DFT results

diffusion of the pair of substitutional Sn and a vacancy on Si sites along the (112)[1-10] symmetric tilt grain boundary in C11b MoSi2 was studied in DFT (PBEsol) (remark: not checked against measurements), where its E_segr vs the same defect in bulk MoSi2 (<0 = bound) equals -3.27 eV.